crystal; space group; case; method; result
tetragonal GeOSc; P4/nmm; selenium on the oxygen site, site fraction 1/8; OFR2; density of states within about 0.4 eV of the Fermi level 0.223 states/eV per atom
Fe4AlSi3; P4/mmm; neutral Si vacancy (site 2 of 3), 32-atom cell; DFT-HSE06; density of states within about 0.4 eV of the Fermi level 0.321 states/eV per atom
trigonal CaO6PdSe; P312; -; DFT-HSE06; "calculated widest gap near the Fermi level 3.563 eV; calculated gap between filled and empty levels 3.563 eV"
Zr2BTe; P63/mmc; (11-20) surface, 3.6 Å film; DFT-r2SCAN; density of states within about 0.2 eV of the Fermi level 0.373 states/eV per atom